rev-vdW-DF2 predicts that H2 adsorbed on Ir(111) (remark: this method missed its lab check) has an adsorption energy (negative if bound) of -0.05 eV.

r2SCAN+rVV10 predicts that Cd-doped polar orthorhombic ZrO2 (Pca2₁) with Cd on 6.25% of cation sites and charge-compensating vacancies on 3.12% of O sites (σ = 0, one Zr30Cd2O62 SQS supercell, coherent polarization reversal with polar/spacer layer exchange) has a volume per cation site (at the transition state) of 34.26 Å³ and a computed band gap (at the transition state) of 3.70 eV.